* InMoRh6 (P4/mmm): DFT (r2SCAN) abs. cross section per particle volume (small sphere in water, 400–700 nm) 6.9 μm²/μm³, abs. cross section per particle volume (small sphere in water, 700–1350 nm) 2.4 μm²/μm³
* Ge2Pt7Zn (I4/mmm): DFT (r2SCAN) abs. cross section per particle volume (small sphere in water, 400–700 nm) 14 μm²/μm³, abs. cross section per particle volume (small sphere in water, 700–1350 nm) 3.8 μm²/μm³
* L12 ZrAl3 (Pm-3m): DFT (r2SCAN) abs. cross section per particle volume (small sphere in water, 400–700 nm) 16 μm²/μm³, abs. cross section per particle volume (small sphere in water, 700–1350 nm) 6.4 μm²/μm³
* Ir2Mg2Si3 (C2/m): DFT (r2SCAN) abs. cross section per particle volume (small sphere in water, 400–700 nm) 16 μm²/μm³, abs. cross section per particle volume (small sphere in water, 700–1350 nm) 7.6 μm²/μm³
* Bi2InPt2 (P21/m): DFT (r2SCAN) abs. cross section per particle volume (small sphere in water, 400–700 nm) 17 μm²/μm³, abs. cross section per particle volume (small sphere in water, 700–1350 nm) 4.5 μm²/μm³
* alpha-O2Pb (Pbcn): DFT (r2SCAN) abs. cross section per particle volume (small sphere in water, 400–700 nm) 7.8 μm²/μm³, abs. cross section per particle volume (small sphere in water, 700–1350 nm) 3.3 μm²/μm³
* AcEuS2 (P4/mmm): r2SCAN+rVV10 abs. cross section per particle volume (small sphere in water, 400–700 nm) 25 μm²/μm³, abs. cross section per particle volume (small sphere in water, 700–1350 nm) 25 μm²/μm³
* Be13Yb (Fm-3c): DFT (r2SCAN) abs. cross section per particle volume (small sphere in water, 400–700 nm) 17 μm²/μm³, abs. cross section per particle volume (small sphere in water, 700–1350 nm) 5.3 μm²/μm³
* Zr2Pt3CuSi4 (P-4m2): DFT (r2SCAN) abs. cross section per particle volume (small sphere in water, 400–700 nm) 12 μm²/μm³, abs. cross section per particle volume (small sphere in water, 700–1350 nm) 5.6 μm²/μm³
* MoRu3V2 (P4/mmm): DFT (r2SCAN) abs. cross section per particle volume (small sphere in water, 400–700 nm) 6.9 μm²/μm³, abs. cross section per particle volume (small sphere in water, 700–1350 nm) 2.7 μm²/μm³
* Se4SnTe (P2/m): r2SCAN+rVV10 abs. cross section per particle volume (small sphere in water, 400–700 nm) 6.7 μm²/μm³, abs. cross section per particle volume (small sphere in water, 700–1350 nm) 1.9 μm²/μm³
* BaGeSc (P4/nmm): DFT (r2SCAN) abs. cross section per particle volume (small sphere in water, 400–700 nm) 13 μm²/μm³, abs. cross section per particle volume (small sphere in water, 700–1350 nm) 5.5 μm²/μm³